Calculated properties

Within r2SCAN meta-GGA, fcc Al symmetric tilt Σ5 (210)/[001] GB with Pb solute (most stable site, solute coverage of 1 atom per 0.89 nm²) is found to have a shortest Pb-Al distance from the solute of 3.03 Å and a Voronoi volume of the Pb solute of 21.5 Å³.